Computed values

formula  space group  functional  remark  mixing energy relative to TiSi2 and TiGe2 in the P6222 structure [meV per atom]
Ti3Si2Ge4  C2, No. 5  DFT (LDA)  doubtful: it includes the strain energy of another functional's geometry  16.60